First-principles data

- Hf2Ta2GaSi (C2): GGA-PBEsol polycrystalline shear wave velocity 2.964 km s⁻¹, θ_D from the mean sound velocity 378.4 K
- YRh3B2 (P6/mmm), C substituting for B, 1 in 12: r2SCAN+SOC density of electronic states g(E) within roughly 0.4 eV on either side of the Fermi level 0.349 states/eV per atom
- AgTlO₂ (112̄0) (#166), film thickness 12.0 Å: HSE calculated bandgap energy 0.72 eV
- YSc₃Al₄N₈ (#8), neutral Al-site vacancy (site 4 of 4), periodic cell with 48 atoms: HSE (remark: doubtful) net spin magnetisation per cell 0.249 μ_B, maximum spin magnetic moment on a single atom 0.467 μ_B